Calculated properties

Crystal  Symmetry  Case  Functional  Remark  Result
MoP  P3m1  Cu substituting for Mo, 1 in 18  SOGGA  -  DOS near EF (about ±0.4 eV) 0.396 states/eV per atom
Y2Ir3NiAl4  P-4m2  Ni_Y^{0} defect, 30-atom simulation cell  TASK  -  DOS near EF (about ±0.4 eV) 0.449 states/eV per atom
CaPd2GaGe  P4/nmm  -  GGA-PBEsol  -  DOS near EF (about ±0.4 eV) 0.524 states/eV per atom
Ti3N  P6322  V_Ti^{0} defect, 24-atom simulation cell  HSE  -  DOS near EF (about ±0.4 eV) 0.482 states/eV per atom
ordered In0.375Al0.625P0.75Sb0.25  Cm  -  GGA-PBEsol  -  DOS near EF (about ±0.4 eV) 0.099 states/eV per atom
RuGa  P4/mmm  (001) biaxial strain, ε∥ = -1.5%  r²SCAN  -  DOS near EF (about ±0.4 eV) 0.771 states/eV per atom
RbPd2F5  Imma  V_Pd^{0} defect (4-fold site), 32-atom simulation cell  optB88-vdW  -  DOS near EF (about ±0.4 eV) 0.353 states/eV per atom
CaLa2RhS6  R-3  -  HSE  -  DOS near EF (about ±0.4 eV) 0.425 states/eV per atom
Mg4Au3Ga  P4/mmm  Si_Ga defect, 1 of 4 replaced  GGA-PBEsol  -  DOS near EF (about ±0.4 eV) 0.312 states/eV per atom
La6Sb2AsTe3  P-1  Ba substituting for La (next to 2 As, 1 Sb and 3 Te), 1 in 18  GGA-PBEsol  -  DOS near EF (about ±0.4 eV) 0.424 states/eV per atom
D019 MoIr3  -  Cu_Mo defect, 1 of 6 replaced  DFT-LDA  -  DOS near EF (about ±0.4 eV) 0.626 states/eV per atom
rutile vanadium dioxide  -  -  DFT-LDA  -  DOS near EF (about ±0.4 eV) 0.658 states/eV per atom; spin polarisation of the electronic states near the Fermi level 50.21 %; largest atomic spin magnetic moment 0.733 Bohr magnetons
Hf5Ti2C3N4  R3m  Ge_C defect (next to 3 Hf and 3 Ti), 16.7% Ge doping  GGA-PBEsol  doubtful: the average over energy may be far from the value at the Fermi level itself, and can even change the other way  DOS near EF (about ±0.4 eV) 0.309 states/eV per atom
Y4AsSe3  Cmmm  -  WC  -  DOS near EF (about ±0.4 eV) 0.431 states/eV per atom
ordered Ta0.5Nb0.5W0.5Mo0.5  Cmm2  Ta_W^{0} defect, 36-atom simulation cell  r2SCAN+SOC  doubtful  DOS near EF (about ±0.4 eV) 0.710 states/eV per atom
Sc3TaCo4  P4/mmm  Fe_Co defect (8-fold site), 1 of 16 replaced  r²SCAN  doubtful: the cell isn't fully relaxed  DOS near EF (about ±0.4 eV) 0.465 states/eV per atom; spin polarisation of the electronic states near the Fermi level 44.96 %; total magnetic moment per cell 10.06 Bohr magnetons; largest atomic spin magnetic moment 2.104 Bohr magnetons